{"formula": "3C-SiC", "sg": "F-43m", "case": "B on the C site (B(C)), 3C polytype, charge +1, spin 1, about C3v symmetry, nucleus: C with 4 Si at 1.88 to 1.89 Å, 6.16 Å from the atom with the most spin, mean of 6 alike", "xc": "HSE06", "remark": "the ground state is unsure", "principal ¹³C hyperfine value (smallest in size) [MHz]": 0.35, "principal ¹³C hyperfine value (middle in size) [MHz]": 0.39, "principal ¹³C hyperfine value (largest in size) [MHz]": 3.64, "core-polarization part of the isotropic ¹³C hyperfine coupling [MHz]": -1.17}
{"formula": "C", "sg": "Fd-3m", "case": "nitrogen–vacancy centre (N(C)–V(C)), charge -1, spin 1, about C3v symmetry, nucleus: C with 4 C at 1.49 to 1.55 Å, 1.49 Å from the atom with the most spin, mean of 3 alike", "xc": "HSE06", "principal ¹³C hyperfine value (smallest in size) [MHz]": -8.88, "principal ¹³C hyperfine value (middle in size) [MHz]": -10.7, "principal ¹³C hyperfine value (largest in size) [MHz]": -10.9, "core-polarization part of the isotropic ¹³C hyperfine coupling [MHz]": 1.26}
{"formula": "β-Si3N4", "sg": "P63/m", "case": "C on Si's site next to a vacancy of N, charge -2, spin 1/2, on the N site with 3 Si at a mean 1.74 Å, about C1 symmetry, nucleus: C with 2 N at 1.45 to 1.47 Å and 1 Si at 1.97 Å, part of the defect and with the most spin", "xc": "HSE06", "principal ¹³C hyperfine value (smallest in size) [MHz]": 126, "principal ¹³C hyperfine value (middle in size) [MHz]": 127, "principal ¹³C hyperfine value (largest in size) [MHz]": 347, "core-polarization part of the isotropic ¹³C hyperfine coupling [MHz]": -84.3}
{"formula": "α-quartz SiO2", "sg": "P3221", "case": "defect pair of C on the O site and Ge on the Si site (C(O)–Ge(Si)), charge 0, spin 1, about C1 symmetry, nucleus: C with 1 Si at 1.79 Å and 1 Ge at 1.85 Å, part of the defect and with the most spin", "xc": "HSE06", "principal ¹³C hyperfine value (smallest in size) [MHz]": 61.1, "principal ¹³C hyperfine value (middle in size) [MHz]": 169, "principal ¹³C hyperfine value (largest in size) [MHz]": 176, "core-polarization part of the isotropic ¹³C hyperfine coupling [MHz]": -83.0}